First-principles data

| crystal | space group | method | remark | result |
|---|---|---|---|---|
| Zn3AlGaO6 | Pm | HSE06 | doubtful: it includes the strain energy of another functional's geometry | mixing enthalpy with respect to R3m Zn3Ga2O6 and R3m Zn3Al2O6 0.595 meV per atom |
| Mg3ZnO4 | Pm-3m | PBE+U | - | theoretical largest energy gap near the Fermi level 3.215 eV; theoretical E_LUMO − E_HOMO 3.215 eV |